compound	system	theory	remark	result
bond-breaking step HCOOH* → CHOH* + oxygen adatom on molybdenum (321) with a preadsorbed (CH3)3CN density of 3.0 nm⁻²	1.67 nm² cell	r2SCAN+rVV10//rev-vdW-DF2	the same calculation in rev-vdW-DF2 missed its lab check on clean surfaces' barriers; the layer has a lower arrangement that the search missed; counts from the reactant's rearranged layer; the search may have missed a lower arrangement of the layer; the clean surface's cell may differ in width	energy of the transition state less that on the clean surface, both relative to the gas 0.24 eV
α-cristobalite SiO2(101) with 4.9 F per nm², after adding 4.9 HF per nm²	recoil ejection of H from the surface, kick along the outward normal to the H atom and not to its ligands, which has 1 H-F bond to the surface or its ligands and lies 1.16 Å below the highest atom, 1.63 nm² cell at 0 K	r2SCAN molecular dynamics	not checked against measurements	outward kinetic energy left to the H once it has escaped (estimated after a recoil of 7.445 eV) 0.15 eV; outward kinetic energy left to the H once it has escaped (estimated after a recoil of 9.246 eV) 2.28 eV
a-InGaZnO (In:Ga:Zn = 3:2:1)	O atom (bonded to 2 In, 1 Ga and 1 Zn; 3.58 Å from the defect) at an O vacancy (charge +2; the missing O was bonded to 1 In, 2 Ga and 1 Zn; nearest metals Zn at 2.4 Å, Ga at 2.5 Å, In at 2.8 Å, Ga at 2.9 Å and Ga at 3.5 Å)	r²SCAN	such values missed their lab check; a learned potential made the glass; the sign means little, as η is near 1	quadrupole coupling C_Q of ¹⁷O 2.18 MHz; field-gradient asymmetry η 0.94
amorphous ZrF4	top Zr atom (originally bonded to 6 F) carrying 4 I (the surface has 4 F fewer), 1.39 nm² cell	r2SCAN+rVV10	one site of one small amorphous model	Bader charge of the Zr atom 2.23 e; total Bader charge of the ligands -1.89 e; outward displacement of the Zr atom 1.46 Å; length of the Zr atom's shortest bond to the surface 2.14 Å; number of the Zr atom's remaining bonds to the surface 2
SiH2Cl2 adsorbed on bare InAs(110)	coverage 0.64 per nm², intact	RPBE-D3//r2SCAN+rVV10	the same calculation in r2SCAN+rVV10 missed its lab check; at best metastable, as a reacted form is lower in r2SCAN+rVV10	adsorption energy (negative if bound) -0.40 eV
amorphous In-Zn mixed oxide with a molar In-to-Zn ratio of 5:1	O atom (bonded to 3 In and 1 Zn; 2.89 Å from the defect) at an O vacancy with one H 3.7 Å away (charge -1; as H on metal; the missing O was bonded to 3 In; the metals nearest to the vacant site are In at 1.9 Å, In at 2.0 Å, In at 2.4 Å, In at 2.7 Å and Zn at 4.0 Å)	r²SCAN	such values missed their lab check; a learned potential made the glass; the structure isn't a minimum in HSE06; it may ionize in a larger cell; metals trap two of the electrons, and in HSE06 such forms are almost never as stable as charge +1	quadrupole coupling C_Q of ¹⁷O 1.21 MHz; field-gradient asymmetry η 0.85
reaction Ti(C6H6)2(g) + 2/3 Si3H8(g) → TiSi2(s) + C6H6(g) + 3 C2H2(g) + 8/3 H2(g)	-	optB88-vdW//rev-vdW-DF2	this method missed its lab check, putting depositions too far uphill	electronic reaction energy 5.23 eV; reaction free energy with each gas at 1 bar (200 °C) 1.61 eV; reaction free energy with each gas at 1 bar (300 °C) 0.93 eV; reaction free energy with each gas at 1 bar (400 °C) 0.24 eV
inward sulfur diffusion at ScSi(010) (Sc-terminated)	axes c < a < b, 1.7 S atoms/nm², from its most stable site up to 2.15 Å deep to that 2.15 to 4.3 Å deep	RPBE on rescaled rev-vdW-DF2 geometries	not checked against measurements; run without spin, though it may be magnetic; metastable, as a structure with a displaced host atom lies over 1 eV lower; a whole plane shifted sideways, so it may depend on the slab's size; a lower route may have been missed; the saddle leads to a state with a displaced host atom; not the effective barrier, as the route passes a lower minimum that would trap the atom	energy of the saddle point relative to the starting site (without zero-point energy) 0.01 eV